Compound, Symmetry, System, Theory, Remark, Specific surface energy [J/m^2]
Pt1 V7, I4/mmm, "(100)-oriented surface, 8.4 Å thick film", hybrid DFT (HSE06), doubtful: it includes the strain energy of another functional's geometry, 2.9
Al2 Au5 Zn2, C2/m, "(001)-oriented surface, 20.7 Å thick film", PET-OMAD-S (machine-learned potential), "doubtful: the cells may differ in a second way, such as a distortion that only some of them made, so their differences needn't come from the stated change", 0.8
Ag1 O2 Pt1, C2/m, "(010)-oriented surface, 7.7 Å thick film", DFT (r2SCAN), -, 1.8
F8 Ni2 Pt1, C2/m, "(001)-oriented surface, 4.2 Å thick film", PBEsol+SOC, not the ground state; doubtful: it includes the strain energy of another functional's geometry, 0.2
Mo1 Nb4 Ta4, I4/mmm, "(100)-oriented surface, 9.8 Å thick film", hybrid DFT (HSE06), doubtful: it includes the strain energy of another functional's geometry, 2.6
K1 O6 Pb2 Ru1, P2₁/c, "(010)-oriented surface, 9.4 Å thick film", MACE-MPA-0 (machine-learned potential), doubtful, 0.3
Ag4 Cu1, Pmmm, "(110)-oriented surface, 6.8 Å thick film", SevenNet-l3i5 (machine-learned potential), -, 0.7
rammelsbergite (nickel diarsenide), Pnnm, "(100)-oriented surface, 9.5 Å thick film", r2SCAN+rVV10, doubtful: it includes the strain energy of another functional's geometry, 1.6